DFT results

According to r²SCAN+rVV10 on rescaled r²SCAN geometries, C bound to the N vacancy in niobium subnitride in P3̄1m (lowest-energy N site) (remark: not checked against measurements; the lowest interstitial has a host atom off its site, which may take a high barrier to reach; in the undisturbed crystal it would dissolve less, bind to vacancies more strongly and perhaps move faster) has a log10 of the vacancies per host atom needed to trap half of the C (100 °C) of -27.0, a log10 of the vacancies per host atom needed to trap half of the C (400 °C) of -14.8 and a log10 of the vacancies per host atom needed to trap half of the C (800 °C) of -9.2.
At the r2SCAN level, C trapped at a vacancy of N in HfN in Fm-3m (remark: not checked against measurements) shows a log10 of the vacancies per host atom needed to trap half of the C (100 °C) of -84.1, a log10 of the vacancies per host atom needed to trap half of the C (400 °C) of -46.2 and a log10 of the vacancies per host atom needed to trap half of the C (800 °C) of -28.7.
According to r²SCAN+rVV10 on rescaled r²SCAN geometries, C bound to the P vacancy in molybdenum monophosphide in P6̄m2 (remark: not checked against measurements) has a log10 of the vacancies per host atom needed to trap half of the C (100 °C) of -66.9, a log10 of the vacancies per host atom needed to trap half of the C (400 °C) of -37.3 and a log10 of the vacancies per host atom needed to trap half of the C (800 °C) of -23.6.
According to r²SCAN+rVV10 on rescaled r²SCAN geometries, C trapped at a vacancy of Ru in RuTi in Pm-3m (remark: not checked against measurements) has a log10 of the vacancies per host atom needed to trap half of the C (100 °C) of -15.0, a log10 of the vacancies per host atom needed to trap half of the C (400 °C) of -8.6 and a log10 of the vacancies per host atom needed to trap half of the C (800 °C) of -5.6.